{"compound": "Mg3Y3ZnSi2", "space_group": "No. 189", "method": "r2SCAN+SOC", "calculated bandgap [eV]": 0.0}